Simulation summary

With DFT-LDA, we obtain for a (010)-oriented surface of monoclinic GaAl₃As₃Sb (Cm) (slab thickness = 10.2 Å) a mean distance to the nearest neighbour of 2.450 Å, a distance between the film's outermost nuclei of 9.008 Å and a shortest distance between two atoms of 2.393 Å.
With GGA-PBEsol, we obtain for a neutral missing N atom (VN) in tetragonal Nb₅CN₄ (I4/m) (30-atom host supercell, chemical potentials taken from the elemental phases) a formation energy of 1.66 eV.